Simulation summary

MnZrSe4 (space group #12) by r2SCAN+rVV10 -> N_3d(E_F) of Mn in states/(eV·Mn atom) 0.18, N_4d(E_F) of Zr in states/(eV·Zr atom) 0.090, N_4p(E_F) of Se in states/(eV·Se atom) 0.26